Calculated properties

tetragonal SnZnTl₂Se₄ (I4̄2m) by PBEsol (remark: doubtful: the gap is so narrow that the bands may be inverted) → harmonic mean of the directional hole effective masses 0.433 m_e
KTl3I4 (Cmmm) by r2SCAN-L (remark: doubtful) → harmonic mean of the directional hole effective masses 0.449 m_e
SeS (C2) by rev-vdW-DF2 → harmonic mean of the directional hole effective masses 1.097 m_e
tetragonal MoPbBa₂O₆ (I4/m) by PBEsol → harmonic mean of the directional hole effective masses 0.366 m_e
KAu2P (I-42d) by TPSS (remark: doubtful) → harmonic mean of the directional hole effective masses 0.233 m_e
α-PbO, [100], [001] shear strain component = +6.75% by vdW-DF-cx (remark: doubtful) → harmonic mean of the directional hole effective masses 3.556 m_e
BeCdSiO4 (I-4), on the lattice of BeCdGeO4 by PBEsol (remark: doubtful) → harmonic mean of the directional hole effective masses 1.984 m_e
tetragonal CFN (P4/nmm) by HSE06+D3 (remark: doubtful) → harmonic mean of the directional hole effective masses 2.652 m_e
rhombohedral Ga₂B₂P₃Sb (R3m), +4.5% biaxial strain parallel to (0001), zero out-of-plane strain by r2SCAN → harmonic mean of the directional hole effective masses 0.191 m_e, strain energy per atom 49.74 meV per atom, avg. in-plane stress (+ = tension) 9.164 GPa
rhombohedral B₂PAs (R3m), -1.2% (101̄0) biaxial strain by GFN1-xTB (tight binding) → harmonic mean of the directional hole effective masses 0.224 m_e, strain energy per atom 4.449 meV per atom, avg. in-plane stress (+ = tension) -4.847 GPa
monoclinic Ag₆AsPS₈ (Pm) by MS0 → harmonic mean of the directional hole effective masses 0.975 m_e
triclinic C₂₂H₃₂S₄ (P1̄) by rVV10 → harmonic mean of the directional hole effective masses 1.923 m_e, G_Hill 4.47 GPa, VRH Young's modulus 12.16 GPa, Poisson's ratio (Voigt–Reuss–Hill average) 0.359
trigonal MnCaNa₂P₂O₈ (P3̄m1) by r2SCAN (remark: doubtful) → harmonic mean of the directional hole effective masses 3.434 m_e
monoclinic C₂H₈N₆NiS₂ (P2₁/c), 2 GPa by r2SCAN+rVV10 (remark: doubtful) → harmonic mean of the directional hole effective masses 4.185 m_e
trigonal Hf₅SSe₉ (P3m1) by r2SCAN → harmonic mean of the directional hole effective masses 0.292 m_e
2H-MoTe2 (P63/mmc), +1.5% biaxial strain in the (11-20) plane by HSE06 (remark: doubtful) → harmonic mean of the directional hole effective masses 1.210 m_e